First-principles data

Within scalar-relativistic r²SCAN, the Pb + Bi system (two neutral atoms in free space) (lowest electronic state found, positive if the Bi end is positive) is found to have a dipole moment at R = 0.45 Å of 0.31 D, a dipole moment at R = 0.5 Å of 0.49 D, a dipole moment at R = 0.6 Å of 0.47 D, a dipole moment at R = 0.7 Å of 0.41 D, a dipole moment at R = 0.8 Å of 0.32 D and a dipole moment at R = 0.9 Å of -0.37 D. the Co + Sn system (two neutral atoms in free space) (lowest electronic state found, positive if the Sn end is positive) was studied in scalar-relativistic r²SCAN, where its dipole moment at R = 0.7 Å equals -1.34 D, its dipole moment at R = 0.8 Å equals -0.21 D, its dipole moment at R = 0.9 Å equals 0.41 D, its dipole moment at R = 1 Å equals -0.26 D, its dipole moment at R = 1.1 Å equals -0.87 D and its dipole moment at R = 1.2 Å equals -0.88 D.